Calculated properties

According to DFT-PBEsol, a single Cu adatom on Al(111) with Ru in a quarter of its top layer (remark: not checked against measurements; the adatom is only metastable, as it can enter the surface; a lower site may have been missed; the adatom is metastable, as it's lower once it enters or rearranges the surface; the adatom is partly embedded, or the surface buckles under it; the added element's arrangement is assumed) has an adatom–substrate atom exchange barrier of 0.089 eV. According to RPBE, a lone Ir ad-atom on Fe(100) (remark: the same calculation in r2SCAN+rVV10 missed its lab check on barriers) has an adatom–substrate atom exchange barrier of 0.980 eV.